Calculated properties

HSE06 ΔSCF on r²SCAN+rVV10 geometries run on Si(100)-(2×1), with one NH2 and one H on each dimer, and every NH2 on the same side of the row, O atom (bonded to C and Al; accepting an H bond from N) of intact adsorbed AlMe2(OiPr), coverage 0.85 per nm² (remark: its lab check passed, but had no case like this) finished: O 1s binding energy (referenced to the vacuum level of the adsorbate-free surface, calibrated to one measured line) = 534.61 eV
r²SCAN on HSE06 geometries run on alpha-quartz GeO2 in #152, aluminum-on-germanium substitution paired with a silicon-on-germanium substitution, charge +1, spin 1, about C1 symmetry, nucleus: O with 1 Si at 1.70 Å and 1 Al at 1.82 Å, 2.87 Å from the atom with the most spin finished: nuclear quadrupole coupling constant of ¹⁷O = -9.52 MHz, atomic spin population (Voronoi partitioning) = 0.627 electrons
PBEsol ΔSCF on r²SCAN+rVV10 geometries run on bare Cu(111), Cl atom (in Cl4Ta; bonded to Ta, and to Cu of the surface; one of 3 alike) of the adsorbed product of the step TaCl5 → TaCl4* + Cl*, coverage 1.14 per nm² (remark: its lab check passed, but had no case like this; the product may have lower forms) finished: Cl 2p3/2 core-level binding energy (CLBE, Fermi-level reference, aligned to one measured peak) = 198.69 eV
HSE06 on r²SCAN geometries run on amorphous In-Ga-Zn oxide (In:Ga:Zn = 2:3:1), O atom (bonded to 3 In at 2.01 to 2.16 Å), defect-free, quenched sample 8 (remark: such values missed their lab check; a learned potential made the glass) finished: ¹⁷O NMR quadrupolar coupling parameter C_Q = 4.71 MHz
ωB97X-D3(BJ) run on gas-phase reaction HfCp2Cl2 + Si(OSiH3)3 → HfCp2Cl + SiCl(OSiH3)3, second reactant: a molecular model of an E′ centre, which is a threefold Si with an unpaired electron; surface modeled: silica finished: Hirshfeld atomic charge of hafnium in product 1 = 0.39 e, newly formed Si–Cl bond distance in product 2 = 2.06 Å, MBO(Si–Cl) for the new bond in the second product = 1.12, Hirshfeld atomic charge of silicon at the reaction centre in the second product = 0.57 e
HSE06 on r²SCAN geometries run on amorphous GaZnO_x (Ga/Zn = 1/1), O atom (bonded to 1 Ga and 3 Zn at 1.85 to 2.12 Å), defect-free, quenched sample 8 (remark: such values missed their lab check; a learned potential made the glass; the sign means little, as η is near 1) finished: ¹⁷O NMR quadrupolar coupling parameter C_Q = 2.57 MHz
r2SCAN meta-GGA run on V_Ga near the SiO2/GaN interface on the polar faces of GaN, 1.2 Å into the GaN from interface 2, the N face, (000-1), of GaN against SiO2, at a site bonded to 4 N (remark: one site in one model; a metastable level in HSE06; the defect moves or rebonds away from this site; the same calculation in HSE06 missed its lab check) finished: thermodynamic charge transition level ε(-1/-2) referenced to the GaN valence band maximum = 1.35 eV
ωB97M-V/SMD//B3LYP-D4 run on the third intermediate in the aqueous cleavage of the Si-N bond of Si(NH2)(OH)2-NH2 (a cluster model of silicon nitride) by two HF, 3 further explicit waters, etchant at 1 mol/L, its parts already together, associative path; at this point: adduct finished: WBI of the Si–N bond to the leaving group = 0.44, intrinsic atomic orbital (IAO) charge on the Si center = 1.89 e, IAO atomic charge on the departing N atom = -0.76 e